DFT results

According to ωB97X-D3(BJ), gaseous Hf(EtCp)(NMe2)3 (name: tris(dimethylamido)(ethylcyclopentadienyl)hafnium) has a smallest angle between two Hf–N bonds at the same Hf atom of 102 degrees and a largest ∠N–Hf–N of 105 degrees.